Calculated properties

NaLi2CrO4 [#121], Sr at the Na position, 1 of 4 replaced; r²SCAN+rVV10; energy of substitution -2.45 eV